Computed values

## VCu2Ge [I4/mmm]
DFT (PBEsol) results
computed E_gap: 0.0 eV

## RbLiH2Br2Cl2 [C2], +1.2% uniaxial strain along [010]
DFT-LDA results
computed smallest valence-to-conduction band gap at the same k-point: 4.363 eV

## Ge4SSeTe2 [C2/m]
HSE06@PBE results
computed smallest valence-to-conduction band gap at the same k-point: 0.562 eV

## SnCdMg4S6 [P2/m]
HSE06 hybrid DFT results
computed smallest valence-to-conduction band gap at the same k-point: 2.770 eV
directionally averaged hole effective mass (harmonic mean): 0.562 m0

## Ga3VMn2 [P4/mmm]
DFT (PBEsol) results
ΔE_f: -0.2 eV per atom

## Ag2ZnCl4 [Aem2]
vdW-DF2 results
computed E_gap: 1.8 eV

## GeSi5 [C222], (001)-plane biaxial strain: +3%
GW (G0W0 from HSE06) results
computed E_gap: 0.7 eV

## C2H4N4 [Cc]
MGGAC results
remark: doubtful
directionally averaged hole effective mass (harmonic mean): 7.766 m0

## chalcopyrite-type CuPN2
DFT (PBEsol) results
computed smallest valence-to-conduction band gap at the same k-point: 1.996 eV

## SiGe7 [P-4m2], -1.5% axial strain in the [001] direction
DFT (PBEsol) results
mean atomic volume: 22 A^3/atom

## C6H2Cl4 [P21/c]
mBEEF results
computed smallest valence-to-conduction band gap at the same k-point: 3.975 eV

## BiInTe [Pnma]
M06-2X results
remark: doubtful
computed E_gap: 2.8 eV